Calculations on ordered Sn0.5Ge0.5S (P21/c, No. 14) (temperature: 600, carriers: electrons, doping: 19) with phonons at Γ and the response to a field (r2SCAN+rVV10) yield a static permittivity, as AMSET was given it of 24.9 and a polar phonon's effective energy of 30 meV. With phonons at Γ and the response to a field (r2SCAN+rVV10), we obtain for KBiTeSe (R3m, No. 160) (temperature: 900, bands: hse06, carriers: holes, doping: 19) a static permittivity, as AMSET was given it of 34.2 and a polar phonon's effective energy of 19 meV. With phonons at Γ and the response to a field (r2SCAN+rVV10), we obtain for MgSb2Te4 (R-3m, No. 166) (temperature: 600, bands: hse06, carriers: holes, doping: 19) a static permittivity, as AMSET was given it of 72.3 and a polar phonon's effective energy of 19 meV. With phonons at Γ and the response to a field (r2SCAN), we obtain for Ag4CdSi2Te7 (C2, No. 5) (temperature: 600, bands: hse06, carriers: holes, doping: 19) a static permittivity, as AMSET was given it of 12.4 and a polar phonon's effective energy of 17 meV. Calculations on RbBaYWO6 (P4/nmm) with phonons at Γ and the response to a field (r2SCAN) yield a static permittivity, as AMSET was given it of 29.0 and a polar phonon's effective energy of 69 meV. Calculations on BaHfTe3 (Pnma, No. 62) (temperature: 600, bands: hse06, carriers: electrons, doping: 19) with phonons at Γ and the response to a field (r2SCAN+rVV10) yield a static permittivity, as AMSET was given it of 55.7 and a polar phonon's effective energy of 16 meV. With phonons at Γ and the response to a field (r2SCAN+rVV10), we obtain for Ag2MgSiTe4 (I-4) (temperature: 900, bands: hse06, carriers: electrons, doping: 19) a static permittivity, as AMSET was given it of 9.7 and a polar phonon's effective energy of 24 meV. With phonons at Γ and the response to a field (r2SCAN), we obtain for Na3HTe (Pnma, No. 62) a static permittivity, as AMSET was given it of 10.9 and a polar phonon's effective energy of 34 meV. With phonons at Γ and the response to a field (r2SCAN+rVV10), we obtain for GaGe2SbTe6 (P-31c) a static permittivity, as AMSET was given it of 33.1 and a polar phonon's effective energy of 16 meV. Calculations on boron nitride (BN) (P63/mmc, No. 194) (temperature: 300, bands: hse06, carriers: holes, doping: 19) with phonons at Γ and the response to a field (r2SCAN) yield a static permittivity, as AMSET was given it of 5.0 and a polar phonon's effective energy of 137 meV. With phonons at Γ and the response to a field (r2SCAN), we obtain for magnesium orthovanadate (Mg3V2O8) (R-3m, No. 166) a static permittivity, as AMSET was given it of 8.7 and a polar phonon's effective energy of 77 meV. With phonons at Γ and the response to a field (r2SCAN+rVV10), we obtain for PbTe (P63/mmc) (temperature: 300, bands: hse06, carriers: holes, doping: 19) a static permittivity, as AMSET was given it of 180.3 and a polar phonon's effective energy of 15 meV. With phonons at Γ and the response to a field (r2SCAN), we obtain for CsSnSb (P3m1, No. 156) (temperature: 600, bands: hse06, carriers: holes, doping: 19) a static permittivity, as AMSET was given it of 13.6 and a polar phonon's effective energy of 10 meV. With phonons at Γ and the response to a field (r2SCAN), we obtain for Cu3Sn2Ge3P6 (I-43m, No. 217) (temperature: 600, bands: hse06, carriers: electrons, doping: 19) a static permittivity, as AMSET was given it of 27.6 and a polar phonon's effective energy of 18 meV. Calculations on CuAuSiTe3 (P21) (temperature: 600, bands: hse06, carriers: electrons, doping: 19) with phonons at Γ and the response to a field (r2SCAN) yield a static permittivity, as AMSET was given it of 17.1 and a polar phonon's effective energy of 14 meV. With phonons at Γ and the response to a field (r2SCAN+rVV10), we obtain for Ba4In2Te2Se5 (P4/mbm, No. 127) a static permittivity, as AMSET was given it of 13.5 and a polar phonon's effective energy of 19 meV. Calculations on Mg2HgZnSb4 (P21, No. 4) (temperature: 600, bands: hse06, carriers: electrons, doping: 19) with phonons at Γ and the response to a field (r2SCAN) yield a static permittivity, as AMSET was given it of 33.6 and a polar phonon's effective energy of 11 meV. With phonons at Γ and the response to a field (r2SCAN), we obtain for CuInHfS3 (Cmcm, No. 63) (temperature: 900, bands: hse06, carriers: electrons, doping: 19) a static permittivity, as AMSET was given it of 58.8 and a polar phonon's effective energy of 19 meV. Calculations on Cu4WO5 (I-4, No. 82) (temperature: 600, bands: hse06, carriers: holes, doping: 19) with phonons at Γ and the response to a field (r2SCAN+U) yield a static permittivity, as AMSET was given it of 7.6 and a polar phonon's effective energy of 36 meV. Calculations on Li5BaYCdBi2Sb2 (P3m1, No. 156) (temperature: 600, bands: hse06, carriers: electrons, doping: 19) with phonons at Γ and the response to a field (r2SCAN) yield a static permittivity, as AMSET was given it of 25.8 and a polar phonon's effective energy of 21 meV. With phonons at Γ and the response to a field (r2SCAN), we obtain for MoO3 (Pc) (temperature: 900, bands: hse06, carriers: electrons, doping: 19) a static permittivity, as AMSET was given it of 21.7 and a polar phonon's effective energy of 76 meV. Calculations on PaCoPb (F-43m) (temperature: 900, bands: hse06, carriers: holes, doping: 19) with phonons at Γ and the response to a field (r2SCAN) yield a static permittivity, as AMSET was given it of 51.2 and a polar phonon's effective energy of 19 meV. Calculations on TlCuZrSe3 (Cmcm) (temperature: 600, bands: hse06, carriers: electrons, doping: 19) with phonons at Γ and the response to a field (r2SCAN+rVV10) yield a static permittivity, as AMSET was given it of 48.6 and a polar phonon's effective energy of 19 meV. Calculations on Ga3SiAs3 (R3, No. 146) (temperature: 300, bands: hse06, carriers: electrons, doping: 18) with phonons at Γ and the response to a field (r2SCAN) yield a static permittivity, as AMSET was given it of 13.7 and a polar phonon's effective energy of 34 meV.